Formula, Symmetry, Case, Functional, Remark, Result
non-crystalline Ga-Zn oxide of metal composition Ga:Zn = 5:1, -, "Ga atom (bonded to 5 O; 3.26 Å from the defect) at an O vacancy holding two H (charge 0; as two H on metals; the missing O was bonded to 3 Ga; nearest metals Ga at 1.8 Å, Ga at 2.1 Å, Ga at 2.2 Å, Ga at 3.1 Å and Zn at 3.4 Å)", DFT (r2SCAN), such values missed their lab check; a learned potential made the glass, ⁷¹Ga quadrupolar coupling constant C_Q -12.9 MHz; quadrupole asymmetry parameter η 0.77
amorphous In-Ga-Zn oxide (In:Ga:Zn = 1:1:4), -, "O atom (neighbours Ga at 1.87 Å (which has 4 O), Ga at 1.91 Å (5 O), Zn at 2.02 Å (4 O)), defect-free, quenched sample 6, 1 eV broadening, energy scale calibrated to ZnO's measured peak", LAK with a full core hole on r²SCAN geometries, such values missed their lab check; a learned potential made the glass, "rising-edge energy at 0.25 Mb in the O K-edge absorption spectrum 532.53 eV; center of gravity of the O K-edge absorption from 528 to 548 eV 538.48 eV; E_peak (O K-edge XAS, peak 1 of 2) 534.8 eV; position of the 2nd of 2 oxygen K-edge absorption peaks 540.9 eV"
indium gallium zinc oxide (InGaZnO4), P2/m, "Zn-on-Ga antisite adjacent to a Li-for-Zn substitution, Ga and Zn ordered in rows, charge +1, spin 3/2, about C1 symmetry, nucleus: Zn with 4 O at 1.94 to 1.98 Å, 6.26 Å from the atom with the most spin", hybrid DFT (HSE06), the isotropic part lacks core polarization, ⁶⁷Zn A-tensor principal value closest to zero -6.66 MHz; ⁶⁷Zn principal hyperfine coupling constant (intermediate in magnitude) -9.67 MHz; principal component of A(⁶⁷Zn) with the largest absolute value -9.87 MHz
the reaction cyclo[C(CH2CH3)CH2CH2CH2CH2]* → cyclo[C(CH2CH3)CH2CH2CH2CH]* + H* on Al-terminated NiAl(100), -, -, rev-vdW-DF2, not checked against measurements, energy of reaction with all species adsorbed separately -0.58 eV
the reaction C6H6* → cyclo[CCHCHCHCHCH]* + H* on Ru/Si-terminated CsCl-type RuSi(110) precovered with 14.4 Si per nm², -, 0.97 nm² cell, optB88-vdW//rev-vdW-DF2, the same calculation in rev-vdW-DF2 missed its lab check on clean surfaces' barriers; it binds differently on the clean surface, "ΔEa,app (covered − clean), with gas-phase reference states 0.34 eV"
Al/Cu-terminated η2-CuAl(001) slab (axes b < c < a) with adsorbed CH, -, supercell area of 1.23 nm², rev-vdW-DF2, the surface itself rearranges, work function of the adsorbate-covered surface at 5.7 per nm² 4.00 eV; average Bader charge per adsorbate at a coverage of 5.7 nm⁻² -1.76 e; work function of the adsorbate-covered surface at 8.1 per nm² 4.05 eV; average Bader charge per adsorbate at a coverage of 8.1 nm⁻² -1.79 e; work function of the adsorbate-covered surface at 9.7 per nm² 3.85 eV; average Bader charge per adsorbate at a coverage of 9.7 nm⁻² -1.81 e
ordered Ga0.5Al0.5Sb, P-4m2, "Na at an interstitial site, ordered phase of the alloy", hybrid DFT (HSE06), a lower state may be missing; this method missed its lab check, highest stable charge q 1 e; lowest thermodynamically stable charge state 0.00 e
bare W(110), -, "C atom (bonded to 3 H and N; one of 6 alike) of intact adsorbed SiH(NMe2)3, coverage 0.88 per nm²", RPBE ΔSCF on r²SCAN+rVV10 geometries, "its lab check passed, but had no case like this; at best metastable, as a reacted form is lower", "binding energy of the C 1s photoemission line (zero at the Fermi level, calibrated using one measured line) 285.61 eV"